Cs4CaCr3Br12 (Im-3) / DFT (r2SCAN) / magnetization M 0.60 μ_B/atom
SrAgTeCl (P4/nmm) / r²SCAN+rVV10 / magnetization M 0.00 μ_B/atom
PdGeF6 (R-3) / DFT (r2SCAN) / magnetization M 0.00 μ_B/atom
YCuTeS (P21/c) / r²SCAN+D4 / magnetization M 0.00 μ_B/atom
Na4FeI6F (F-43m) / r²SCAN+U / magnetization M 0.00 μ_B/atom
Th6Ni5Bi4Sb4 (I-4) / DFT (r2SCAN) / magnetization M 0.00 μ_B/atom
YMgZn (P-62m) / DFT (r2SCAN) / magnetization M 0.00 μ_B/atom
Sr3SbBr3 (Pm-3m) / r²SCAN+rVV10 / magnetization M 0.00 μ_B/atom
Sr2ZnF6 (R-3) / DFT (r2SCAN) / magnetization M 0.00 μ_B/atom
CaTiF4 (I41/amd) / r²SCAN+U / magnetization M 0.33 μ_B/atom
MnAl2Cl8 (C2/m) / r²SCAN+U (remark: the magnetic order is undecided) / magnetization M 0.45 μ_B/atom
ordered K1.5Na0.5PdAs2 (Pmmn) / r²SCAN+rVV10 / magnetization M 0.00 μ_B/atom
LaMgBeH7 (P1) / r²SCANh / magnetization M 0.00 μ_B/atom
K3Ba2SrBi3 (Imm2) / r²SCAN+rVV10 / magnetization M 0.00 μ_B/atom
Rb2Zn(CO3)2 (R-3m) / DFT (r2SCAN) / magnetization M 0.00 μ_B/atom
WTeO6 (R-3) / DFT (r2SCAN) / magnetization M 0.00 μ_B/atom